Calculated properties

Crystal	Space group	Method	K_0 [GPa]
SrZnO2	P3121	PBEsol	101